clean Co(0001), O atom (in CO; bonded to C) of reacted W(CO)6 (split into C5O5W (on Co) and CO (on Co)), coverage 1.19 per nm² / r2SCAN ΔSCF on r2SCAN+rVV10 geometries (remark: its lab check passed, but had no case like this; other products may be lower) / O 1s BE (vs. EF, one-point calibration to experiment): 531.92 eV
dried amorphous SiO2, with strained, exposed Si and 1.4 free OH per nm², O atom (bonded to C and Al, and to Si of the surface) of intact adsorbed AlMe2(OiPr), coverage 0.69 per nm² / r2SCAN ΔSCF on r2SCAN+rVV10 geometries (remark: its lab check passed, but had no case like this; one small patch, and a learned potential made the glass; the surface is metastable, as it has a lower form; at best metastable, as a reacted form is lower) / binding energy Eb of the oxygen 1s level with respect to the vacuum level of the surface without adsorbates (calibrated to one measured line): 538.85 eV / ΔEB(O 1s) relative to the substrate line: 0.68 eV / O 1s core-level shift excluding final-state screening, relative to the same line of the substrate: 1.07 eV / final-state contribution to the O 1s core-level shift relative to the substrate peak: -0.39 eV
bare W(110), O atom (bonded to H and C, and to W of the surface) of intact adsorbed iPrOH, coverage 0.88 per nm² / PBEsol ΔSCF on r2SCAN+rVV10 geometries (remark: its lab check passed, but had no case like this) / O 1s BE (vs. EF, one-point calibration to experiment): 533.52 eV
hydroxylated m-HfO2(-111) slab with 2.3 singly coordinated and 2.3 bridge-bonded OH groups per nm² of surface, O atom (in C3H5O2; bonded to C, and to Hf of the surface; one of 2 alike) of reacted EtCOOH (split into C3H5O2 (on Hf) and H (on O)), coverage 0.76 per nm² / r2SCAN ΔSCF on r2SCAN+rVV10 geometries (remark: its lab check passed, but had no case like this; other products may be lower) / binding energy Eb of the oxygen 1s level with respect to the vacuum level of the surface without adsorbates (calibrated to one measured line): 537.12 eV / ΔEB(O 1s) relative to the substrate line: 1.92 eV / O 1s core-level shift excluding final-state screening, relative to the same line of the substrate: 0.86 eV / final-state contribution to the O 1s core-level shift relative to the substrate peak: 1.06 eV
a-Si3N4 with 4.3 NH2/nm² and 4.3 NH/nm², O atom (bonded to Ru, and to Si of the surface) of intact adsorbed RuO4, coverage 0.86 per nm² / r2SCAN ΔSCF on r2SCAN+rVV10 geometries (remark: its lab check passed, but had no case like this; one small patch, and a learned potential made the glass; the surface is metastable, as it has a lower form; a bond of the surface opens; less sure, as electrons probably drifted into a level that the hole pulls down) / binding energy Eb of the oxygen 1s level with respect to the vacuum level of the surface without adsorbates (calibrated to one measured line): 534.61 eV
monoclinic HfO2(010) slab contacted on both sides by TiN(001), O atom (bonded to 3 Hf at 2.02 to 2.09 Å; 2.5 Å from the defect's centre; 4.3 Å into the monoclinic HfO2(010) from the electrode's outer plane) at interstitial O (2.1 Å into the monoclinic HfO2(010) from the electrode's outer plane) in a stack / LAK ΔSCF on r2SCAN geometries (remark: atoms' shifts narrowly missed their lab check; one small model of the interface; the stack has a lower, rebuilt form; includes a wider rearrangement of the stack; atoms move off their sites; the oxide's binding energies are probably too high) / O 1s BE (vs. EF, calibrated to one measured line): 530.94 eV
gaseous isopropanol (iPrOH), O atom (bonded to H and C), isolated molecule / HSE06 ΔSCF on r2SCAN+rVV10 geometries / O 1s core ionization energy (vacuum-level reference, calibrated using one measured peak): 538.49 eV / XPS chemical shift of O 1s vs. O bonded to 2 H in H2O(g): -1.41 eV
bare Mo(110), O atom (bonded to Ru, and to 3 Mo of the surface; one of 3 alike) of intact adsorbed RuO4, coverage 0.89 per nm² / PBEsol ΔSCF on r2SCAN+rVV10 geometries (remark: its lab check passed, but had no case like this; partly dissociated, with a bond stretched by over 18%; at best metastable, as a reacted form is lower) / O 1s BE (vs. EF, one-point calibration to experiment): 531.17 eV